formula	space group	system	theory	remark	result
gas-phase ion-pair formation e⁻ + Pd(OH)(dmap) → Pd(OH)⁻ + dmap⁺ (rearranged) + e⁻	-	dmap: 1-dimethylamino-2-propoxo	r²SCAN-D4//ωB97X-D3(BJ)	not checked against measurements	minimum energy thermochemically required for the reaction at 0 K 6.36 eV
β-Si<sub>3</sub>N<sub>4</sub>(0001) functionalized with 6.0 NH<sub>2</sub> and 6.0 NH per square nanometer	-	reaction N-Ti(NMe2)3* + N2H4 → N-Ti(NMe2)2(NHNH2)* + HNMe2 (co-reactant's ligand exchange; following N-H* + Ti(NMe2)4 → N-Ti(NMe2)3* + HNMe2; the grafted Ti is bonded to one NH of the surface), lateral cell size 1.50 nm²	HSE06-D3(BJ)//r²SCAN+rVV10	-	theoretical thin-slab E<sub>g</sub> including surface states prior to reaction 3.93 eV; vacuum-aligned highest occupied eigenvalue of the initial slab -4.83 eV; energy of the slab's lowest unoccupied state relative to the vacuum level before reaction -0.89 eV; theoretical gap between the highest occupied and lowest unoccupied levels of the thin slab at the transition state (surface states included) 3.58 eV; theoretical band gap of the thin slab after the reaction step (surface states included, any gas-phase product removed) 3.96 eV; ε<sub>HOMO</sub> of the product slab relative to the vacuum level after removal of any volatile product -4.90 eV
amorphous-phase Si<sub>4</sub>O<sub>5</sub>N<sub>2</sub>	-	reaction Si-O + H2 → Si-H + H-O of one molecule with one Si-O bond, one representative site, d(Si–O) = 1.62 Å, ∠Si–O–Si = 124°, attacked Si bound to 3 O + 1 N, leaving O to 2 Si	r²SCAN+rVV10	a learned potential made the glass; the attacked bond doesn't fully break	ZPE correction to the TS energy (relative to the gas-phase molecule and the empty glass) 0.14 eV; zero-point energy correction to the reaction energy (relative to the free gas and the empty glass) 0.27 eV
α-cristobalite SiO2(101) with 4.9 single silanols per nm²	-	C atom (in a molecule with no bond to the surface; bonded to 3 H and N; one of 10 alike) of intact adsorbed Ta(NMe2)5, coverage 0.61 per nm²	PBEsol ΔSCF on r²SCAN+rVV10 geometries	not checked against measurements; at best metastable, as a reacted form is lower	ΔE<sub>b</sub> C 1s relative to C bonded to 3 H and N in PDMAT vapor -0.17 eV
gas-phase ligand exchange between CoCl<sub>2</sub> and AlH(CH<sub>3</sub>)<sub>2</sub> to form CoHCl and Al(CH<sub>3</sub>)<sub>2</sub>Cl	-	-	ωB97X-D3(BJ)	-	new Co–H bond length in the first product 1.57 Å; Mayer's bond order for the new cobalt-hydrogen bond in the first-listed product 0.96; charge on Co in the first product from Hirshfeld population analysis 0.47 e; r(Al–Cl) for the bond formed in the second product 2.11 Å; MBO(Al–Cl) for the new bond in the second product 1.14; q(Al) (Hirshfeld, second product) 0.58 e
amorphous In-Ga-Zn oxide (In:Ga:Zn = 1:1:4)	-	Zn atom (bonded to 5 O at 1.95 to 2.32 Å), defect-free, quenched sample 5	LAK on r²SCAN geometries	such values missed their lab check; a learned potential made the glass	⁶⁷Zn quadrupole coupling C_Q (eQV_zz/h) -21.3 MHz
zirconium disilicide	Cmcm	free-standing 1.73 nm thick (010) film, slab of 11 atomic layers cleaved to leave Si 2.14 Å above the underlying Zr plane on each face	r²SCAN	not checked against measurements	energy per atom relative to the bulk crystal at 0 K (excess atoms referenced to diamond-structure Si) 0.255 eV atom⁻¹; nominal-area surface energy γ (0 K, excess atoms at the chemical potential of bulk Si in the diamond structure) 2.12 J/m2
silicon carbide	F-43m	[221] tensile deformation with full transverse and shear relaxation	r²SCAN	-	transverse strain ε<sub>⊥</sub> orthogonal to [1-10] and the load under an applied tensile strain of 1% -0.2 %; transverse strain ε<sub>⊥</sub> orthogonal to [1-10] and the load under an applied tensile strain of 2.5% -0.6 %; transverse strain ε<sub>⊥</sub> orthogonal to [1-10] and the load under an applied tensile strain of 5% -1.1 %; transverse strain ε<sub>⊥</sub> orthogonal to [1-10] and the load under an applied tensile strain of 7.5% -1.7 %; transverse strain ε<sub>⊥</sub> orthogonal to [1-10] and the load under an applied tensile strain of 10% -2.2 %; transverse strain ε<sub>⊥</sub> orthogonal to [1-10] and the load under an applied tensile strain of 12.5% -2.7 %
CH<sub>2</sub>CHC on Al-terminated D0₂₃-ZrAl<sub>3</sub>(110)	-	-	rev-vdW-DF2	-	minimum bond length from adsorbed-species carbon to surface aluminum 1.97 Å; minimum bond length from adsorbed-species carbon to surface zirconium 2.44 Å; length of the longest C-C bond within the adsorbed species 1.48 Å; d<sub>max</sub>(C-H) within the adsorbate 1.11 Å
In-Ga-Zn oxide (amorphous, 3:2:1 metal atomic ratio)	-	O atom (neighbours Ga at 1.87 Å (which has 5 O), In at 2.11 Å (6 O), In at 2.12 Å (6 O)), defect-free, melt-quenched sample 7, broadened by 1 eV, energy scale aligned to the experimental peak of ZnO	r²SCAN with a full core hole	such values missed their lab check; a learned potential made the glass	photon energy at which the O K-edge absorption cross section first reaches 0.25 Mb 531.93 eV; O K-edge absorption centroid position in the 528–548 eV window 538.44 eV; X-ray absorption peak energy E<sub>p</sub> (O K edge, 1st of 2 peaks) 534.3 eV; energy position of oxygen K-edge XANES peak 2 of 2 538.3 eV
elementary step MoI<sub>4</sub>* → MoI<sub>3</sub>* + I* on β-Mo<sub>2</sub>N(001) (Mo/N termination)	-	-	optB88-vdW//rev-vdW-DF2	the same calculation in rev-vdW-DF2 missed its lab check; the program warned about an electronic state; it probably has a faster way to split; no saddle, as the path falls straight to the products; a reactant or product has no intact minimum; further bonds break past the saddle	maximum energy along the proposed reaction path, relative to the gas-phase reactant -6.38 eV
H interstitial defect near the SiO<sub>2</sub>–GaN(1-100) interface	-	3.3 Å inside a-SiO<sub>2</sub> from interface 1, coordinated by 1 O (q = +1) or 1 Si (q = -1)	HSE06	one site in one model; shallow levels aren't counted; its depth differs with its charge	stable charge from the valence band maximum to the conduction band minimum of GaN 1 e
Ge-Ge bond cleavage in Ge(OH)<sub>3</sub>-GeH<sub>3</sub> (a cluster model of germanium) by NH<sub>2</sub>O⁻ in aqueous solution	-	3 additional explicit H₂O, etchant at 1 mol L⁻¹, associative reaction path	r²SCAN-D4/SMD//B3LYP-D4	this method missed its lab check	complexation free energy at 25 °C (reactant complex minus separated reactants) -11.1 kJ mol⁻¹; ΔG<sub>TS1</sub> relative to the sum of the isolated reactants (Ge–O bond making, T = 25 °C) 11.1 kJ mol⁻¹; Gibbs free energy of the first intermediate (adduct) relative to the separated reactants at 25 °C -4.3 kJ mol⁻¹; ΔG(separated reactants → TS2) for Ge–Ge bond cleavage at 25 °C 70.2 kJ mol⁻¹; G<sub>rel</sub> of intermediate 2 after bond scission and attachment of a new group to the center (25 °C, reference: separated reactants) 54.7 kJ mol⁻¹; ΔG(TS3, H transfer) vs. separated reactants at 25 °C 63.3 kJ mol⁻¹
amorphous gallium-zinc oxide (2:1 Ga:Zn)	-	Ga atom (neighbours O at 1.83, 1.83, 1.83 and 1.89 Å; nearest metal Zn at 2.73 Å; 3.57 Å from the defect) at interstitial H (charge +1; as a hydroxyl; nearest metals Ga at 2.2 Å, Ga at 2.4 Å, Ga at 2.6 Å, Ga at 3.1 Å and Zn at 3.3 Å)	r²SCAN	such values missed their lab check; a learned potential made the glass	⁷¹Ga QCC (C_Q) 21.4 MHz; electric field gradient asymmetry parameter 0.56
gaseous CrCp(NH2)	-	name: amido(cyclopentadienyl)chromium	ωB97M-V//ωB97X-D3(BJ)	not checked against measurements	vertical ionization energy 6.97 eV; adiabatic ionization energy (AIE) 6.62 eV; electron affinity E(optimized neutral) − E(optimized anion) 0.26 eV; anion vertical electron detachment energy (VEDE) 1.10 eV
wurtzite GaN co-doped with Sr (25% of cation sites) and Si (25% of cation sites)	-	zero pressure, one Ga<sub>24</sub>Sr<sub>12</sub>Si<sub>12</sub>N<sub>48</sub> SQS	r²SCAN+rVV10	-	average Born effective charge of N perpendicular to the c axis -2.73 e; average cc component of the Born effective charge tensor of N -2.81 e
bare (100)-oriented copper surface	-	surface Cu atom (bonded to 8 Cu, and to C of the adsorbate; 0.1 Å above the adsorbate-free surface's top heavy atom; one of 3 alike) beside the adsorbed product of the step CoCp(CO)2 → Co(C5H5)(CO)* + CO*, coverage 0.99 × 10¹⁴ cm⁻²	PBEsol ΔSCF on r²SCAN+rVV10 geometries	its lab check passed, but had no case like this; the product may have lower forms	binding energy of the Cu 2p3/2 photoemission line (zero at the Fermi level, calibrated using one measured line) 932.87 eV; Cu 2p3/2 CLS relative to the substrate component 0.06 eV
isolated Cu adatom on Ta(110) with 25% Mn in the top layer	-	-	transition-state theory on r²SCAN+rVV10 with PBEsol's prefactor	not checked against measurements; the clean slab's structure differs between functionals; the added element's arrangement is assumed; the prefactor is assumed, and may be tenfold off	exchange rate per path with a surface atom at 25 °C 5.4e-11 s⁻¹; exchange rate per path with a surface atom at 100 °C 1.9e-06 s⁻¹; exchange rate per path with a surface atom at 250 °C 0.29 s⁻¹; exchange rate per path with a surface atom at 400 °C 220 s⁻¹
α-quartz GeO2	P3121	vacancy of Ge next to interstitial H, charge -1, C1 symmetry, local vibrational mode: the 3rd highest of 5, mostly of atoms other than the defect's H and O, in a phonon gap	HSE06 at r²SCAN's lattice	its lab check passed, but had no case like this	harmonic mode frequency ω (72-site supercell, Brillouin zone sampled at one point) 810 cm^-1
gas-phase dissociation Co(EtCp)F → Co(EtCp) + F	-	-	PBE0-D3(BJ)//ωB97X-D3(BJ)	not checked against measurements	bond cleavage energy at 0 K 5.35 eV
the reaction BH3* + F* → BH2* + HF* on Mo(321) precovered with 10.8 F per nm²	-	1.11 nm² cell	optB88-vdW//rev-vdW-DF2	the same calculation in rev-vdW-DF2 missed its lab check on clean surfaces' barriers; it binds differently on the clean surface	transition-state energy relative to that on the clean surface, both referenced to the gas phase 1.94 eV
In_i near the a-HfO<sub>2</sub>/a-In<sub>3</sub>GaZn<sub>2</sub>O<sub>8</sub> interface	-	0.7 Å into amorphous In<sub>3</sub>GaZn<sub>2</sub>O<sub>8</sub> from interface 1, bonded to 5 O at charge +3 and to 1 Hf + 3 O + 1 Zn at charge +1	HSE06	one site in one model	net magnetic moment (spin only) in charge state +2 1 μB; distance from the In atom to its nearest bonded neighbor, O, in the +2 charge state 2.090 Å; IAO partial charge on In (charge state +2) 0.78 e; largest Hirshfeld-projected spin on any one atom, an In atom, charge state +2 0.38 μB
amorphous SiC:H with a hydrogen content of 42 at.% (simulation cell Si<sub>40</sub>C<sub>44</sub>H<sub>60</sub>)	-	reaction Si-C + H2S → Si-SH + H-C of one molecule with one Si-C bond, at a representative 1.9 Å Si–C bond, with the attacked Si coordinated by 4 C, and the leaving C by 2 H and 2 Si at 106°, 108° and 109° to that bond	r²SCAN+rVV10	this method missed its lab check on reaction energies; the glass is a bond-switching model	ΔE<sub>rxn</sub> (vs. free molecule + empty glass, negative = favourable) 2.27 eV
SiH<sub>3</sub>Cl* → SiH<sub>3</sub>* + Cl*, Co/Si-terminated CoSi(100), 0.6 iPr-dad nm⁻² precoverage	-	1.56 nm² cell, iPr-dad: 1,4-diisopropyl-1,4-diazabutadiene	r²SCAN+rVV10//rev-vdW-DF2	not checked against measurements; it may split as it lands; the energy of spin polarization is rev-vdW-DF2's; the slab's lower magnetic state isn't used	reaction energy with each species adsorbed separately -0.31 eV
amorphous Si2N2O with 1.7 NH2, 3.4 OH and 3.4 NH per nm²	-	etch step (*O)SiF3 + HF(g) + HF(g) → *OH + HF(g) + SiF4(g) (HF breaking the last Si-O back bond, with a second HF as the proton's relay; once the site has reacted with 2 HF; the site also has a dative bond to *NH2), at the Si that starts bonded to F at 1.64, F at 1.64, F at 1.67, N at 1.75 and O at 1.77 Å, whose 1.77 Å bond breaks, 1.18 nm² cell	RPBE//r²SCAN+rVV10	not checked against measurements; its edge-sharing tetrahedra may be unusually reactive; one patch of a glass that a learned potential made; one site of one small amorphous model; the by-product is still bonded; the reference surface relaxed to a lower form; the surface is metastable, as it has a lower form	adsorbed product complex energy with respect to the isolated reactants -0.74 eV; ΔE for desorbing both volatile reaction products -0.51 eV
formation of neutral [Sr(C<sub>6</sub>H<sub>4</sub>O<sub>2</sub>)(H<sub>2</sub>O)<sub>6</sub>] plus H<sub>2</sub>O and H⁺ from the [Sr(C<sub>6</sub>H<sub>5</sub>O<sub>2</sub>)(H<sub>2</sub>O)<sub>7</sub>]⁺ cation in water	-	ligand, in any protonation state: catecholate	r²SCAN-D4/SMD//B3LYP-D4 with no outer waters and a literature proton hydration energy	the same calculation in ωB97M-V/SMD missed its lab check; the method's mean absolute error on like measurements is 4.0 log units	dissociation constant (pKa, 25 °C) 10.7
reactant complex (RC) of the oxidative addition Pt(CH<sub>3</sub>)<sub>2</sub>(CO)(g) + HI(g) → PtH(CH<sub>3</sub>)<sub>2</sub>I(CO)(g)	-	singlet state	r²SCAN-D4//ωB97X-D3(BJ)	not checked against measurements	H<sub>rel</sub> (298 K, separated reactants as zero) -54.7 kJ mol⁻¹
monoclinic HfO2	P21/c	Ba on Hf's site next to W on Hf's site, charge -2, spin 1, about C1 symmetry, nucleus: Hf with 7 O at 2.04 to 2.24 Å, 3.35 Å from the atom with the most spin	DD-PBE0 on HSE06 geometries	-	Voronoi spin population of the atom 0.006 electrons
Ir(111) with no preadsorbed species	-	band of the antisymmetric C-H stretch of CH3 bonded to Ir (2 modes per cell) at the reacting site after the step GaMe3 → GaMe2* + Me*, A<sub>cell</sub> = 1.0 nm²	r²SCAN+rVV10	such values missed their lab check in r2SCAN+rVV10; the product may have lower forms	lowest harmonic frequency in the band 3085 cm^-1; highest harmonic frequency in the band 3096 cm^-1
H-terminated Si(100)-(2×1) with one H per dimer atom	-	reaction Si-H* + VO(OiPr)3 → Si-VO(OiPr)2* + iPrOH (ligand exchange on a hydrogen-ended surface), lateral cell area of 1.18 nm²	transition-state theory on HSE06-D3(BJ)//r²SCAN+rVV10	not checked against measurements; crowded by its periodic images	log10 of the rate coefficient in s⁻¹ for crossing the barrier out of the adsorbed state at 100 °C -7.1; log10 of the rate coefficient in s⁻¹ for crossing the barrier out of the adsorbed state at 200 °C -2.9; log10 of the rate coefficient in s⁻¹ for crossing the barrier out of the adsorbed state at 300 °C -0.2; log10 of the rate coefficient in s⁻¹ for crossing the barrier out of the adsorbed state at 400 °C 1.8
cubic diamond (carbon)	-	Se<sub>C</sub> defect, charge -1, spin 1/2, about Cs symmetry, nucleus: C with 4 C at 1.52 to 1.56 Å, 2.56 Å from the atom with the most spin	r²SCAN on HSE06 geometries	this charge is never the stable one; probably depends on the cell's size; in a test radical the isotropic part was over 25% off the all-electron value	isotropic HFCC for ¹³C 35.4 MHz; ¹³C anisotropic hyperfine parameter b (A∥ = a + 2b) 0.49 MHz
AlN(0001), with three F for every four top Al atoms	-	surface Al atom (bonded to 3 N, and to N of the adsorbate; 1.8 Å below the adsorbate-free surface's top heavy atom) beside intact adsorbed NH3, coverage 1.00 per nm²	r²SCAN ΔSCF on r²SCAN+rVV10 geometries	its lab check passed, but had no case like this; the slab has an unscreened polarization field; the slab's own field lowers the top's lines by roughly 0.55 eV against the substrate's; a bond of the surface opens	Al 2p3/2 CLS relative to the substrate component 0.03 eV; initial-state contribution to the substrate-referenced aluminum 2p3/2 binding-energy shift -0.23 eV